Computed values

At the r2SCAN+rVV10 level, a surface O atom (bonded to 3 Mg, and to Mg of the adsorbate; 0.1 Å above the adsorbate-free surface's top heavy atom; one of 2 alike) beside the adsorbed product of the step O-H* + O-Mg(C5H5)* → (O)2Mg* + CpH (earlier: MgCp2 binds at O-H and loses Cp as CpH) on hydroxylated MgO(111), with 13.1 bridging OH per nm² (coverage 1.09 per nm²) (remark: the product may have lower forms) shows a min. O-Mg bond distance of 2.00 Å, a maximum bond distance r_max(O–Mg) of 2.06 Å and an interatomic distance of the O-Mg bond (substrate to adsorbate) of 1.85 Å.